| Formula | Symmetry | Functional | Average distance from O to its 3 nearest neighbors [Å] |
|---|---|---|---|
| monoclinic As₂OSe₂ | C2/m | r2SCAN+D3(BJ) | 2.088 |